DFT results

La₂Cd₄Zn₂GaSn (C222), cell parameters taken from La₂Au₄Zn₂GaSn by r²SCAN => density of states within about 0.2 eV of the Fermi energy 0.333 states/eV per atom
Pd3Ag (Pm-3m), -1.5% biaxial strain in the (001) plane by HSE06 => density of states within about 0.2 eV of the Fermi energy 0.740 states/eV per atom, E(ε) − E(0) 2.352 meV atom⁻¹, average in-plane stress (tensile positive) -1.992 GPa
La₄P₃Se (I4/mmm) by optB86b-vdW => density of states within about 0.2 eV of the Fermi energy 0.265 states/eV per atom
ordered Ta₀.₅Nb₁.₅Se (P4mm), (001) biaxial strain, ε_∥ = +3%, ε_⊥ = 0 by r²SCAN+D3(BJ) => density of states within about 0.2 eV of the Fermi energy 0.554 states/eV per atom, E(ε) − E(0) 37.24 meV atom⁻¹, average in-plane stress (tensile positive) 9.950 GPa